Computed values

Formula & Space group & Theory & Result \\
\hline
LaScIr intermetallic & Pnma, No. 62 & r2SCAN & occupation n_5d per Ir atom 8.0; normalized first moment of the occupied Ir 5d projected density of states about E$_{F}$ -2.72 eV \\
calcium yttrium niobium oxide (Ca$_{2}$YNbO$_{6}$) & Pc, No. 7 & r2SCAN & C$_{44}$ 65.2 GPa; C$_{55}$ 72.9 GPa; C$_{66}$ 57.4 GPa; C$_{15}$ -2.0 GPa; C$_{25}$ -13.3 GPa; C$_{35}$ 16.9 GPa \\
C$_{28}$H$_{29}$ClCuN$_{3}$O$_{4}$ & P1, No. 1 & r²SCAN+rVV10 & DOS effective mass m$_{d}$* of the conduction band 10 m₀; effective density of states in the conduction band at 300 K 8.1e+20 cm⁻³; E$_{CB2}$ − E$_{CB1}$ 0.09 eV; valence band DOS mass 20 m₀; effective valence band density of states (300 K) 2.3e+21 cm⁻³; energy offset between the first and second valence bands 0.31 eV \\
Cr2Ru5Ir & Amm2 & r2SCAN & Curie temperature (Tc) 1240 K \\
La$_{4}$Fe$_{3}$Al$_{16}$ intermetallic & P4/mmm, No. 123 & r2SCAN & shortest Fe–Al distance 2.48 Å; distance between nearest aluminum atoms 2.60 Å; shortest La–Al distance 3.11 Å \\
Tl$_{2}$GdP$_{2}$S$_{7}$ & C2/m, No. 12 & HSE06 & calculated minimum direct energy gap 3.00 eV; calculated E$_{g}$^SOC 2.96 eV \\
lanthanum titanium platinum silicide (La$_{2}$TiPt$_{4}$Si$_{3}$) & P$\bar{4}$m2, No. 115 & r2SCAN & ΔE$_{f}$ -1.2 eV/atom \\
PtZnSn & Pnma & r2SCAN & occupation n_5p per Sn atom 2.8; normalized first moment of the occupied Sn 5p projected density of states about E$_{F}$ -3.69 eV \\
francium copper chromium telluride (FrCuCrTe$_{3}$) & P2$_{1}$/m, No. 11 & r²SCAN+rVV10 & density of states at the Fermi energy 0.26 per eV per atom \\
NpCuPO & P4/nmm, No. 129 & r2SCAN & ρλ along the worst axis 902 ×10⁻¹⁶ Ω m² \\
silver copper tin selenide (AgCuSn$_{2}$Se$_{4}$) & Fmm2, No. 42 & r²SCAN+rVV10 & Fermi-level DOS projected onto Ag 4d orbitals (per eV per Ag atom) 0.027; Fermi-level DOS projected onto Cu 3d orbitals (per eV per Cu atom) 0.16; Fermi-level DOS projected onto Sn 5s orbitals (per eV per Sn atom) 0.12; Fermi-level DOS projected onto Sn 5p orbitals (per eV per Sn atom) 0.14; Fermi-level DOS projected onto Se 4p orbitals (per eV per Se atom) 0.17 \\
MgRhCuIn intermetallic & F$\bar{4}$3m, No. 216 & r2SCAN & C$_{11}$ 137 GPa; C$_{12}$ 116 GPa; C$_{44}$ 76.9 GPa \\
RaSrBr4 & R-3m & r²SCAN+rVV10 & DOS effective mass m$_{d}$* of the conduction band 0.32 m₀; effective density of states in the conduction band at 300 K 4.5e+18 cm⁻³; E$_{CB2}$ − E$_{CB1}$ 1.00 eV; valence-band hole effective mass 1.2 m₀; valence band DOS mass 3.7 m₀; effective valence band density of states (300 K) 1.8e+20 cm⁻³ \\
Sc$_{3}$CSe$_{2}$ & C2/m, No. 12 & r2SCAN & C$_{11}$ 210 GPa; C$_{12}$ 52.2 GPa; C$_{13}$ 58.5 GPa; C$_{22}$ 212 GPa; C$_{23}$ 57.5 GPa; C$_{33}$ 198 GPa \\
Ba$_{4}$PtGa$_{4}$ intermetallic & P4$_{2}$/nmc, No. 137 & r2SCAN & C$_{abs}$/V of a small sphere in water (400–700 nm) 17 μm²/μm³; C$_{abs}$/V of a small sphere in water (700–1350 nm) 4.5 μm²/μm³ \\
RbHfSe2F & P21/m & r²SCAN+rVV10 & energy offset between the first and second valence bands 0.17 eV \\